When the etch step *Ga + *OH + HF(g) → *Ga-F + H2O(g) (HF turning OH into H2O) on GaN(0001) with 75% of the surface Ga atoms terminated by OH and 25% by H2O (cell area 1.05 nm²) is calculated with ωB97M-V//r2SCAN+rVV10 (remark: not checked against measurements; a higher saddle may lie on the way; the polar slab has an unscreened field; the saddle covers only a later part of the step; the saddle covers only part of the step; the surface is metastable, as it has a lower form), the energy barrier of the back reaction from the adsorbed products is 0.14 eV.

When the reaction BH3(g) → BH2* + H* (dissociative adsorption) at the two atoms of one dimer (bare Ge and bare Ge) on 2×1-reconstructed Ge(001), otherwise Cl-terminated (surface supercell of 2.56 nm²) is calculated with HSE06-D3(BJ)//r2SCAN+rVV10 (remark: r2SCAN+rVV10 missed its lab check on barriers; other bonds change too), the reverse barrier is 0.29 eV.

When near-interfacial V_O in an amorphous Al2O3/In3GaZn2O8 bilayer, both layers amorphous (1.4 Å into the amorphous Al2O3 from interface 2, total charge 0, reaction: the O vacancy + H2 → 2 H on its cations) is calculated with r2SCAN+rVV10 (remark: one path at one site in one model; not checked against measurements), the reverse barrier is 2.26 eV.

When missing O atom near the interface of amorphous SiO2 with amorphous InGaZnO4, atomistic model 2 (0.4 Å into the amorphous SiO2 from interface 1, total charge +2, reaction: H in the O vacancy + H on a nearby anion → the vacancy + H2) is calculated with r²SCAN (remark: one path at one site in one model; the end is hardly a minimum; no saddle lies above both ends; not checked against measurements), the reverse barrier is 0.00 eV.